Simulation summary

ordered W₀.₄Mo₀.₆ [C2/m], (100) face, 3.5 Å film / PBEsol / density of states within about 0.2 eV of the Fermi level: 1.074 states/eV per atom
HfTi₂N₃ [Immm], (001) face, 18.5 Å film / LDA / density of states within about 0.2 eV of the Fermi level: 0.430 states/eV per atom
Nb2AlC MAX phase [P63/mmc] / r2SCAN / density of states within about 0.2 eV of the Fermi level: 0.379 states/eV per atom
WGeSi [C2/m], (100) face, 12.4 Å film / revPBE / density of states within about 0.2 eV of the Fermi level: 0.458 states/eV per atom
TaMo [Cmmm], (010) face, 13.8 Å film / LDA / density of states within about 0.2 eV of the Fermi level: 0.762 states/eV per atom
ordered TaGe₀.₅Si₁.₅ [Amm2] / PBEsol / density of states within about 0.2 eV of the Fermi level: 0.279 states/eV per atom
Ti₂HfCN₂ [I4/mmm], (110) face, 8.8 Å film / PW91 / density of states within about 0.2 eV of the Fermi level: 0.307 states/eV per atom
ScTiN₂ [Pmmn], (010) face, 4.4 Å film / PBE / density of states within about 0.2 eV of the Fermi level: 0.449 states/eV per atom
MoCo3 [Pm-3m] / PBE / density of states within about 0.2 eV of the Fermi level: 0.760 states/eV per atom / mean Fermi velocity: 2.512 10⁵ m/s / spin polarisation near the Fermi level: -8.56 % / largest spin moment on one atom: 0.292 μB
CuO [P4₂/mmc], (101) face, 5.1 Å film / rev-vdW-DF2 / density of states within about 0.2 eV of the Fermi level: 0.639 states/eV per atom
dhcp Al [P63/mmc], (0001) surface, 4.6 Å film / rSCAN / density of states within about 0.2 eV of the Fermi level: 0.569 states/eV per atom
ScHfSi [P6₃/mmc] / RPBE / density of states within about 0.2 eV of the Fermi level: 0.963 states/eV per atom
Ag₃O₄ [P2₁/c], (010) face, 13.9 Å film / PBE / density of states within about 0.2 eV of the Fermi level: 0.621 states/eV per atom
Ru₂Ir [Immm] / r2SCAN / density of states within about 0.2 eV of the Fermi level: 0.934 states/eV per atom / mean Fermi velocity: 6.060 10⁵ m/s
TaNbP2 [P-6m2], (11-20) surface, 8.3 Å film / PBE (remark: doubtful) / density of states within about 0.2 eV of the Fermi level: 0.517 states/eV per atom
Co₂Cu [P3̄m1], (101̄0) face, 10.7 Å film / PBE / density of states within about 0.2 eV of the Fermi level: 0.853 states/eV per atom / spin polarisation near the Fermi level: -62.21 % / largest spin moment on one atom: 1.864 μB
Pt2Rh, (0001) film, about 14 Å thick ({111} on the underlying cubic axes) / LDA / density of states within about 0.2 eV of the Fermi level: 2.065 states/eV per atom
ordered TaW₀.₅Mo₀.₅N₂ [Cm], (010) face, 7.6 Å film / PBEsol / density of states within about 0.2 eV of the Fermi level: 0.454 states/eV per atom
TaVC2 [P4/mmm], (110) surface, 4.4 Å film / r2SCAN / density of states within about 0.2 eV of the Fermi level: 0.451 states/eV per atom
ScAuGe [P4/nmm], (100) face, 11.9 Å film / PBEsol / density of states within about 0.2 eV of the Fermi level: 0.528 states/eV per atom
1T-TiSe₂, 2D sheet, 2 layers / LDA / density of states within about 0.2 eV of the Fermi level: 0.298 states/eV per atom
NiFe [C2/m], (100) face, 16.5 Å film / revPBE / density of states within about 0.2 eV of the Fermi level: 0.985 states/eV per atom / spin polarisation near the Fermi level: -67.93 % / largest spin moment on one atom: 2.836 μB
Li₂AuAlAs₂ [R3m] / RPBE / density of states within about 0.2 eV of the Fermi level: 0.092 states/eV per atom
HfZr3N4 [P-6m2] / PBEsol / density of states within about 0.2 eV of the Fermi level: 0.281 states/eV per atom
TiN, (110) face, 8.9 Å film / vdW-DF / density of states within about 0.2 eV of the Fermi level: 0.398 states/eV per atom
Nb₂W₃Mo₂ [C2/m], (100) face, 14.8 Å film / PBEsol / density of states within about 0.2 eV of the Fermi level: 0.696 states/eV per atom
Ti₃AlN₄ [P3m1], (112̄0) face, 8.0 Å film / rev-vdW-DF2 / density of states within about 0.2 eV of the Fermi level: 0.395 states/eV per atom
ordered W₀.₅Mo₀.₅ [Cmmm], (010) face, 9.0 Å film / LDA (remark: doubtful) / density of states within about 0.2 eV of the Fermi level: 0.890 states/eV per atom
MgSn [Pmmn] / PBE / density of states within about 0.2 eV of the Fermi level: 0.467 states/eV per atom
ZrPtGe₂ [Pmn2₁] / PW91 / density of states within about 0.2 eV of the Fermi level: 0.404 states/eV per atom
theta-TaN [P6̄m2], (112̄0) face, 7.3 Å film / PBEsol / density of states within about 0.2 eV of the Fermi level: 0.533 states/eV per atom
Ga₂NP [P3m1] / r2SCAN / density of states within about 0.2 eV of the Fermi level: 0.062 states/eV per atom